Computed values

Within r²SCAN, the (001) surface of silver copper tantalum sulfide (AgCu2TaS4) in P-42m (remark: may be polar) is found to have a γ_surf of 0.60 J m-2.
The (010) surface of Ag8Sn3VTe4S8 in Fmm2 was studied in r2SCAN+rVV10, where its γ_surf equals 0.39 J m-2.
The (20-1) surface of Cu8Ga7SbO16 in C2/m was studied in r²SCAN, where its γ_surf equals 0.52 J m-2.
The (100) surface of NaGeTe2 in P-1 was studied in r2SCAN+rVV10 (remark: may be polar), where its γ_surf equals 0.28 J m-2.
Within r²SCAN, the (201) surface of Pr2ScSi2 in P4/mbm is found to have a γ_surf of 1.21 J m-2.
The (001) surface of scandium titanium nitride (Sc2Ti2N3) in C2/m was studied in r²SCAN, where its γ_surf equals 2.18 J m-2.
Within r²SCAN, the (10-11) surface of aluminum iridium oxide (AlIr2O6) in P321 is found to have a γ_surf of 1.96 J m-2.
The (211) surface of vanadium manganese silicide (V6MnSi) in Pm-3 was studied in r²SCAN, where its γ_surf equals 2.70 J m-2.
The (100) surface of tantalum boride (Ta3B2) in P4/mbm was studied in r²SCAN, where its γ_surf equals 3.55 J m-2.
The (021) surface of Ca-Au compound Ca3Au in Pnma was studied in r²SCAN, where its γ_surf equals 0.59 J m-2.
Within r2SCAN+rVV10, the (010) surface of CdSeO3 in Pnma is found to have a γ_surf of 0.67 J m-2.
The (111) surface of double perovskite Cs2LiLuCl6 was studied in r²SCAN (remark: may be polar), where its γ_surf equals 0.44 J m-2.
The (11-1) surface of cobalt indium aluminum antimonide (CoIn3Al8Sb12) in P1 was studied in r2SCAN+rVV10, where its γ_surf equals 0.79 J m-2.
Within r²SCAN, the (103) surface of calcium nickel phosphide (Ca2Ni7P4) in Pmn21 (non-spin-polarized) is found to have a γ_surf of 1.33 J m-2.
Within r²SCAN, the (10-12) surface of indium titanium nitride (InTi3N2) in P63/mmc is found to have a γ_surf of 1.68 J m-2.
Within r2SCAN+rVV10, the (201) surface of titanium gallium bismuth phosphide (TiGa15Bi8P8) in C2 is found to have a γ_surf of 0.72 J m-2.